DFT results

GGA-PBEsol gives polar orthorhombic (Pca21) HfO2 with Lu on 6.25% of the cation sites and compensating vacancies on 1.56% of the O sites ((111) film at -2% biaxial strain, one quasi-random Hf30Lu2O63 cell, single domain, axis 1 the long one and 3 along the polarization as counted from fluorite) (remark: not checked against measurements) a piezoelectric constant e33 of -1.48 C/m², a piezoelectric constant e31 of -0.92 C/m², a piezoelectric constant e32 of -1.36 C/m², a piezoelectric constant e15 of -0.09 C/m² and a piezoelectric constant e24 of 0.72 C/m².